Calculated properties

Task: estimate the r²SCAN+rVV10 result for a sheet of CaPb2Br6 (space group C2/m) (1 layer).
Answer: direction-averaged hole mass m_h (harmonic mean) 1.963 m_e

Task: estimate the r²SCAN+rVV10 result for Sr2AlBiO6 (space group I4/m) (remark: doubtful).
Answer: direction-averaged hole mass m_h (harmonic mean) 1.275 m_e

Task: estimate the PBEsol+D3(BJ) result for Sn3GeSSe7 (space group Cm).
Answer: direction-averaged hole mass m_h (harmonic mean) 0.388 m_e

Q: What does rev-vdW-DF2 give for H6SeSBr2 (space group R3m) (remark: doubtful: it relaxed to a cell whose proportions differ from the given one's by over 8%)?
A: The direction-averaged hole mass m_h (harmonic mean) is 0.776 m_e, the G_VRH is 8.41 GPa, the Young's modulus E in the Hill approximation is 21.53 GPa, the elastic stiffness coefficient c11 is 39.54 GPa, the elastic stiffness coefficient c12 is 13.60 GPa and the elastic stiffness coefficient c13 is 12.57 GPa.

Q: What does PBEsol+D3 give for rhombohedral Sb2SSe2 (space group No. 160)?
A: The direction-averaged hole mass m_h (harmonic mean) is 0.379 m_e.

Q: What does LAK give for SnGe2SiSe4S4 (space group P2)?
A: The direction-averaged hole mass m_h (harmonic mean) is 1.532 m_e.

Task: estimate the BLYP+D3 result for monoclinic HgCd4S2Se3 (space group No. 8).
Answer: direction-averaged hole mass m_h (harmonic mean) 0.141 m_e

Q: What does PBEsol give for tetragonal AlGa2In2As5 (space group No. 119) (remark: doubtful: the gap is so narrow that the bands may be inverted)?
A: The direction-averaged hole mass m_h (harmonic mean) is 0.051 m_e.

Task: estimate the HISS result for cubic GaYF6 (space group No. 225) (remark: doubtful).
Answer: direction-averaged hole mass m_h (harmonic mean) 3.598 m_e

Q: What does r2SCAN give for monoclinic NbTaLa2O8 (space group No. 5) (remark: doubtful)?
A: The direction-averaged hole mass m_h (harmonic mean) is 1.952 m_e.

Q: What does r²SCAN+rVV10 give for cubic Ni4TiZr3Ge4 (space group No. 215)?
A: The direction-averaged hole mass m_h (harmonic mean) is 0.600 m_e and the ΔH_mix relative to TiNiGe (F-43m) and ZrNiGe (F-43m) is 14.60 meV per atom.

Task: estimate the r2SCAN result for orthorhombic Mg5S3TeSe (space group No. 44).
Answer: direction-averaged hole mass m_h (harmonic mean) 0.422 m_e and ΔH_mix relative to Mg5S3Se2 (Immm) and Mg5S3Te2 (Immm) 12.53 meV per atom

Task: estimate the r²SCAN+D3(BJ)-ATM result for a sheet of monoclinic Mo2S3Te (space group No. 12) (layer count 1).
Answer: direction-averaged hole mass m_h (harmonic mean) 3.436 m_e

Task: estimate the r2SCAN result for tetragonal Si5CGe4 (space group No. 82).
Answer: direction-averaged hole mass m_h (harmonic mean) 0.266 m_e

Q: What does r²SCAN+D3(BJ)-ATM give for orthorhombic MgCa2Se3 (space group No. 71)?
A: The direction-averaged hole mass m_h (harmonic mean) is 0.464 m_e.

Task: estimate the PBEsol result for Cs2KMoCl6 (space group Fm-3m).
Answer: direction-averaged hole mass m_h (harmonic mean) 2.890 m_e and largest local magnetic moment (spin contribution) 1.904 Bohr magnetons

Q: What does r²SCAN+D3(BJ) give for Zr2BrCl3I4 (space group P1)?
A: The direction-averaged hole mass m_h (harmonic mean) is 0.741 m_e and the ΔH_mix relative to ZrBr2I2 (C2/c) and ZrCl2I2 (C2/c) is 0.657 meV per atom.

Q: What does PBEsol give for tetragonal VTaP2O10 (space group No. 99)?
A: The direction-averaged hole mass m_h (harmonic mean) is 1.765 m_e, the G_VRH is 57.01 GPa, the Young's modulus E in the Hill approximation is 144.3 GPa, the highest Γ-point phonon frequency of the simulation cell is 1178 cm-1, the Poisson's ratio (Hill) is 0.266 and the longitudinal wave velocity of the polycrystalline aggregate is 6.205 km/s.

Q: What does LDA give for monoclinic Ga2Al3N3As2 (space group No. 5) (remark: doubtful)?
A: The direction-averaged hole mass m_h (harmonic mean) is 2.234 m_e.

Q: What does r2SCAN give for rhombohedral WMoTl2BaO8 (space group No. 160)?
A: The direction-averaged hole mass m_h (harmonic mean) is 1.172 m_e.

Task: estimate the r²SCAN+D3(BJ) result for monoclinic InAlSe5 (space group No. 9).
Answer: direction-averaged hole mass m_h (harmonic mean) 1.256 m_e and ΔH_mix relative to In2Se5 (Cc) and Al2Se5 (Cc) 10.07 meV per atom

Q: What does mBEEF give for tetragonal Zn2PAt (space group No. 122)?
A: The direction-averaged hole mass m_h (harmonic mean) is 0.274 m_e.

Q: What does OFR2 give for Zr2TiS3Se3 (space group Cm) (remark: doubtful: the gap is so narrow that the bands may be inverted)?
A: The direction-averaged hole mass m_h (harmonic mean) is 0.259 m_e.

Task: estimate the r2SCAN result for Pb2CdSSe2 (space group Imm2) (remark: doubtful).
Answer: direction-averaged hole mass m_h (harmonic mean) 0.306 m_e